Calculated properties

At the DFT-PBEsol level, the Hf-Ru-Ni compound Hf2RuNi in P4/mmm (remark: doubtful: it includes the strain energy of another functional's geometry) shows a formation energy of -0.56 eV per atom.

According to revPBE, ordered Sn0.5Si0.5O2 in P2 (remark: doubtful: it includes the strain energy of another functional's geometry) has a formation energy of -1.92 eV per atom.

At the MACE-MPA-0 (machine-learned potential) level, yttrium tantalum niobium oxide (Y2TaNbO8) in Immm shows a formation energy of -3.23 eV per atom.

According to DFT (LDA), ordered NiP0.5As0.5 in P-6m2 has a formation energy of -0.37 eV per atom.

At the PET-OMat-S (machine-learned potential) level, the Mn-Fe-Co compound MnFe2Co2 in C2/m shows a formation energy of 0.01 eV per atom.

At the MACE-MPA-0 (machine-learned potential) level, ordered Si0.5Ge0.25Sn0.25 in R3m shows a formation energy of 0.08 eV per atom.

According to MACE-MPA-0+D3(BJ) (machine-learned potential), Al2 As3 Ga2 P1 in Pm has a formation energy of -0.41 eV per atom.

At the DFT-PBE level, hexagonal BaVSe3 shows a formation energy of -1.21 eV per atom.

At the DFT-PBEsol level, baddeleyite-type TaNO shows a formation energy of -2.07 eV per atom.

At the MACE-MPA-0 (machine-learned potential) level, Ge2 Hf3 O16 Si2 Sn1 in P1 shows a formation energy of -2.66 eV per atom.

According to revPBE, Ba1 Hf1 O6 Sr1 Ti1 in Pmmm (remark: doubtful: it includes the strain energy of another functional's geometry) has a formation energy of -3.26 eV per atom.

According to PET-OMAD-S (machine-learned potential), Bi1 Cu4 S8 Sb3 in Pm has a formation energy of -0.30 eV per atom.

At the DFT (LDA) level, TiMoSi2 in Pmn21 (remark: doubtful: it includes the strain energy of another functional's geometry) shows a formation energy of -0.57 eV per atom.

At the DFT (LDA) level, GeSiN2O in P21 (remark: doubtful: it includes the strain energy of another functional's geometry) shows a formation energy of -1.35 eV per atom.

At the PET-MAD-S 1.6 (machine-learned potential) level, ordered Zr0.5Ti0.5Se2 in P2/m (remark: doubtful: it includes the strain energy of another functional's geometry) shows a formation energy of -1.39 eV per atom.

At the DFT-PBEsol level, NiAgAl2 in R-3m shows a formation energy of -0.24 eV per atom.

At the PBE+D3(BJ) level, a sheet of Sb4SeTe5 in P2/m (1 layer) shows a formation energy of -0.07 eV per atom.

At the DFT-PBE level, Hf1 O12 Pb4 Ti2 Zr1 in Imm2 shows a formation energy of -2.43 eV per atom.

At the DFT-PBEsol level, nickel palladium antimonide (Ni2PdSb4) in C2/m shows a formation energy of -0.24 eV per atom.

According to DFT (LDA), MoGeSi in P21/m (remark: doubtful: it includes the strain energy of another functional's geometry) has a formation energy of -0.38 eV per atom.

At the DFT (LDA) level, C1 Cr1 N1 Ti1 in P4/mmm (remark: not the ground state) shows a formation energy of -0.85 eV per atom.

According to SevenNet-0 (machine-learned potential), hafnium zirconium nitride (HfZr2N3) in P-3m1 has a formation energy of -1.74 eV per atom.

According to DFT-PBEsol, cobalt niobium oxide (CoNbO4) in C2/m has a formation energy of -2.03 eV per atom.

According to PET-OMAD-S (machine-learned potential), Ge1 Hf1 N8 Si4 in Pm has a formation energy of -1.03 eV per atom.